Simulation summary

ordered Hf₀.₂₅Zr₀.₇₅O₂ in No. 115, under uniaxial strain of +2.4% in the [110] direction
functional: GW (G₀W₀@PBE)
theoretical band gap: 5.43 eV